r2SCAN meta-GGA predicts that a single layer of SnS-type SnSe (biaxially strained by +4%, polar distortion removed, polar-phase cell retained) (remark: not checked against measurements) has an E_tot w.r.t. the polar form of 306.07 meV per 4-atom cell.

r²SCAN+rVV10 predicts that a single-layer SnS sheet with the SnS-type lattice (at +4% strain along the zigzag axis with the other axis held, in a form with no polar shift, on the polar form's lattice) (remark: not checked against measurements) has an E_tot w.r.t. the polar form of 132.31 meV per 4-atom cell.

r²SCAN+rVV10 predicts that a single layer of SnS-type GeSe (at +4% strain along the zigzag axis with the other axis held, in a form with no polar shift, on the polar form's lattice) (remark: not checked against measurements) has an E_tot w.r.t. the polar form of 533.62 meV per 4-atom cell.

HSE06 on r²SCAN+rVV10 geometries gives a single layer of SnS-type SnTe (at +4% strain along the zigzag axis with the other axis held, in a form with no polar shift, on the polar form's lattice) (remark: not checked against measurements) an E_tot w.r.t. the polar form of 27.63 meV per 4-atom cell.